Calculated properties

Q: What does r2SCAN give for Fe on Zr's site in ZrO2 (space group P42/nmc)?
A: The Bader charge on Fe for defect charge state q = +1 is 1.99 e, the Bader charge on Fe for defect charge state q = 0 is 1.93 e, the Bader charge on Fe for defect charge state q = -1 is 1.86 e and the Bader charge on Fe for defect charge state q = -2 is 1.46 e.